Computed values

At the LAK on r²SCAN geometries level, an O atom (bonded to 1 Ga and 2 Zn; 2.66 Å from the defect) at an O vacancy holding two H (charge 0; as two H on metals; the missing O was bonded to 1 In and 3 Zn; nearest metals Zn at 1.9 Å, In at 2.0 Å, Zn at 2.1 Å, Zn at 2.9 Å and Zn at 3.1 Å) in low-density a-InGaZnO4 model with ρ = 4.75 g·cm⁻³ (remark: such values missed their lab check; a learned potential made the glass) shows a quadrupole coupling C_Q of ¹⁷O of 4.78 MHz.